Simulation summary

gaseous Si(iPr)Cl3⁻, doublet, anion of: trichloro(isopropyl)silane by ωB97X-D3(BJ) -> ∠(Cl–Si–Cl)_max 156 °